We ran GGA-PBEsol on copper substituting for palladium (Cu_{Pd}) in PdCo3SiGe3 [Cm] (1 in every 4 substituted) and found that its substitutional energy is 0.78 eV.
We ran HSE06 on copper substituting for magnesium (Cu_{Mg}) in ordered Mg0.25Cd0.75S [P3m1] (1 in every 4 substituted) (remark: doubtful: it includes the strain energy of another functional's geometry) and found that its substitutional energy is 3.42 eV.
We ran r²SCAN on oxygen substituting for nitrogen (O_{N}) (next to 4 Ga) in ordered In0.6Ga0.4N [I-4m2] (1 in every 25 substituted) and found that its substitutional energy is -2.04 eV.
When copper substituting for nickel (Cu_{Ni}) (11-fold site) in Ni6HfGe4 [P-6m2] (1 in every 18 substituted) is calculated with MACE-MPA-0 (machine-learned potential), the substitutional energy is 0.71 eV.
When ruthenium substituting for aluminum (Ru_{Al}) in zinc aluminate spinel [Fd-3m] (1 in every 8 substituted) is calculated with GGA-PBEsol, the substitutional energy is 6.59 eV.
When chromium substituting for tungsten (Cr_{W}) in Ti3WAl2 [P4/mmm] (1 in every 4 substituted) is calculated with PET-OMat-S (machine-learned potential), the substitutional energy is 0.26 eV.
We ran r²SCAN on cadmium substituting for magnesium (Cd_{Mg}) in Mg2YPd5 [I4/mmm] (1 in every 8 substituted) and found that its substitutional energy is 0.56 eV.
When selenium substituting for tellurium (Se_{Te}) in La4SbAs2Te [P2/m] (1 in every 4 substituted) is calculated with SevenNet-l3i5 (machine-learned potential), the substitutional energy is -0.67 eV.
When Zr substituting for Nb in Nb4O5 [P42/nmc] (1 in 16) is calculated with GGA-PBEsol, the substitutional energy is -1.15 eV.
We ran PET-MAD-S 1.6 (machine-learned potential) on lithium substituting for tin (Li_{Sn}) (next to 3 S and 3 Te) in Pb4Sn3S2Te5 [P1] (1 in every 6 substituted) and found that its substitutional energy is -1.55 eV.
We ran r²SCAN on lead substituting for silver (Pb_{Ag}) in CsAgO [I4/mmm] (1 in every 12 substituted) and found that its substitutional energy is 0.34 eV.
When palladium substituting for cobalt (Pd_{Co}) in Mn2CoB2 [Cmmm] (1 in every 6 substituted) is calculated with HSE06, the substitutional energy is -0.32 eV.
When ruthenium substituting for germanium (Ru_{Ge}) in orthorhombic magnesium germanium nitride [Pna2_1] (1 in every 8 substituted) is calculated with LDA (remark: doubtful: it includes the strain energy of another functional's geometry), the substitutional energy is 3.70 eV.
We ran r²SCAN on boron substituting for carbon (B_{C}) (4-fold site) in ordered Sn0.5Si3.5Ge3C [Cm] (1 in every 6 substituted) and found that its substitutional energy is -0.53 eV.
When Zn substituting for Mg in Ba2MgRuO6 [Fm-3m] (1 in 4) is calculated with r²SCAN (remark: not the ground state), the substitutional energy is 3.02 eV.
We ran GGA-PBEsol on silver substituting for gold (Ag_{Au}) (site 1 of 3) in Ca3Au4 [R-3] (1 in every 16 substituted) and found that its substitutional energy is 0.82 eV.
When lead substituting for indium (Pb_{In}) (site 1 of 5) in In5GaP4Sb2 [Pm] (1 in every 10 substituted) is calculated with HSE06 (remark: doubtful: it includes the strain energy of another functional's geometry), the substitutional energy is 1.58 eV.
We ran rVV10 on vanadium substituting for niobium in 2H-niobium(IV) sulfide (1 in every 8 substituted) and found that its substitutional energy is 0.64 eV.
We ran PET-MAD-S 1.6 (machine-learned potential) on germanium substituting for aluminum (Ge_{Al}) in Hf3Rh2CuGaAl2 [Cm] (1 in every 6 substituted) and found that its substitutional energy is 0.19 eV.
We ran r²SCAN on germanium substituting for iridium (Ge_{Ir}) in A15 V3Ir [Pm-3n] (1 in every 8 substituted) and found that its substitutional energy is 0.94 eV.
When platinum substituting for niobium (Pt_{Nb}) in layered lithium niobite (1 in every 8 substituted) is calculated with optB88-vdW (remark: doubtful: it includes the strain energy of another functional's geometry), the substitutional energy is 6.49 eV.
When cesium substituting for barium (Cs_{Ba}) (10-fold site) in Ba4OBr6 [P6_3mc] (1 in every 16 substituted) is calculated with HSE06, the substitutional energy is 4.05 eV.
When chlorine substituting for sulfur (Cl_{S}) in BaLa2S4 [I-42d] (1 in every 16 substituted) is calculated with optB88-vdW (remark: doubtful: it includes the strain energy of another functional's geometry), the substitutional energy is 0.47 eV.
We ran r2SCAN-L on gallium substituting for aluminum (Ga_{Al}) in TaIr3Al2 [P4/mmm] (1 in every 8 substituted) (remark: doubtful: it includes the strain energy of another functional's geometry) and found that its substitutional energy is 1.11 eV.
We ran r²SCAN on indium substituting for cobalt (In_{Co}) (site 1 of 2) in Co3Se4O10Cl2 [C2/m] (1 in every 6 substituted) and found that its substitutional energy is -0.19 eV.
When sulfur substituting for selenium (S_{Se}) in tetradymite-type Sb2SeTe2 (1 in every 13 substituted) is calculated with r2SCAN+D3(BJ), the substitutional energy is -0.04 eV.
When silicon substituting for antimony (Si_{Sb}) in Zr6VSb2 [P31m] (1 in every 6 substituted) is calculated with MS-PBEl (remark: doubtful: it includes the strain energy of another functional's geometry), the substitutional energy is 0.40 eV.
When antimony substituting for germanium (Sb_{Ge}) (6-fold site) in EuCoGe3 [I4mm] (1 in every 15 substituted) is calculated with r²SCAN, the substitutional energy is 0.19 eV.
We ran PET-OMAD-S (machine-learned potential) on gallium substituting for indium (Ga_{In}) (site 1 of 2) in Au12CuIn3 [P4/mmm] (1 in every 6 substituted) and found that its substitutional energy is 0.17 eV.
When Sb substituting for Te (site 5 of 6) in Mg3CdZn2Te6 [P1] (1 in 24) is calculated with LDA (remark: doubtful: it includes the strain energy of another functional's geometry), the substitutional energy is 2.10 eV.
We ran r²SCAN on tellurium substituting for phosphorus (Te_{P}) (site 3 of 10) in BaSi7P10 [P1] (1 in every 20 substituted) (remark: doubtful) and found that its substitutional energy is 1.52 eV.
When chlorine substituting for selenium (Cl_{Se}) (site 3 of 3) in ordered TaSe1.5Te0.5 [P-6m2] (1 in every 18 substituted) is calculated with r2SCAN+D3(BJ), the substitutional energy is -0.74 eV.